Calculated properties

## La1 Lu1 O3 (Pnma, No. 62)
r2SCAN results
computed bandgap: 4.79 eV
observed: optical gap = 5.6 eV (perovskite)

## Al3 As2 P1 (I-4m2, No. 119), in the unit cell of Ga3PAs2
r2SCAN+rVV10 results
bulk modulus: 86 GPa

## Ca3 Co1 Cr1 O6 (R-3c, No. 167)
PBE+U results
atomic volume: 11.9 Å³ per atom

## Cl2 I2 Mn1 Pb1, ultrathin sheet, biaxial strain ε∥ = +2.4%
PBEsol results
magnetic moment per atom: 0.83 μB per atom

## O12 Sb3 Sr5 (P-1, No. 2), +1.6% [010] uniaxial strain
PBE results
lattice parameter a: 5.858 Å
unit cell dimension b: 6.083 Å
length of lattice vector c: 8.368 Å
crystallographic density Dx: 5.543 g/cm3
average distance from each atom to its closest neighbor: 2.152 Å
minimum first-shell coordination distance d_min of Sr: 2.383 Å

## α-Sn (Fd-3m)
r2SCAN results
lattice parameter a: 6.568 Å
crystallographic density Dx: 5.566 g/cm3
average distance from each atom to its closest neighbor: 2.844 Å
closest interatomic contact involving tin: 2.844 Å
observed: a = 6.49 Å (grey, 293 K), density = 5.8 g/cm³ (gray tin, diamond type)

## Cl1 Cs1 I2 Sn1 (Pmmm, No. 47), -1% [010] uniaxial strain
HSE06 results
computed lowest direct bandgap: 2.427 eV

## K2 Li1 O6 Os2 (R-3, No. 148)
SevenNet-l3i5 (machine-learned potential) results
elastic stiffness constant C44: 18.18 GPa

## SiO2 (P6222), +4.5% shear strain between [11-20] and [1-100]
PET-OMAD-S (machine-learned potential) results
strain energy: 4.542 meV atom⁻¹
stress in shear: 2.323 GPa

## Ca1 La1 O6 Ti2 (Fm-3m, No. 225)
r2SCAN results
mean density of states in a window of roughly ±0.2 eV centred on EF: 0.256 states/eV per atom

## WC-type CrC (P-6m2), -1% biaxial strain in the (0001) plane
PBEsol results
atomic volume: 7.9 Å³ per atom

## Ni3 O4 Zn1 (R-3m, No. 166)
mBJ results
computed bandgap: 3.71 eV